First-principles data

Within r²SCAN, a (100) slab of TiNiSi-type MnNiGe (Mn termination above Ni) is found to have a change in distance of the outermost Mn atoms from the slab midplane on relaxation of -0.37 Å.
Within r²SCAN, the (001) surface of Mg5TiZn6 (Cmmm) (ending in half a plane of Mg over 3 Zn) is found to have a change in distance of the outermost Mg atoms from the slab midplane on relaxation of -0.06 Å.